PBEsol on r²SCAN geometries gives interstitial Ir in amorphous La2O3 (mean over cells' lowest sites) (remark: not checked against measurements; a learned potential made the glass; charge or spin leaves the guest in some cells; an electronic state is unsure) a transition level ε(+/-) measured from the VBM of 2.19 eV.
r²SCAN with HSE06 band edges + a hydrogenic model with r²SCAN's band mass predicts that Si on As's site in Al8SbAs7 [F-43m] (an ordered alloy, on the 4b site with 4 Al neighbours at a mean 2.48 Å) (remark: this method missed its lab check) has a transition level ε(0/-) measured from the VBM of 0.08 eV and a transition level ε(0/-) measured down from the CBM of 1.57 eV.
r²SCAN+rVV10 with HSE06 band edges gives a Gd atom occupying a Mo lattice site in 3R-MoS2 (remark: the carriers may be the host's own; this method missed its lab check; 4f levels left out) a transition level ε(-/2-) measured from the VBM of 0.80 eV and a transition level ε(-/2-) measured down from the CBM of 0.62 eV.
DD-r²SCAN predicts that a Sr atom occupying a La lattice site in rhombohedral AlLaO3 (net spin 1 μB at charge 0 and 0 μB at charge -1) has a transition level ε(0/-) measured from the VBM of 0.64 eV and a transition level ε(0/-) measured down from the CBM of 5.60 eV.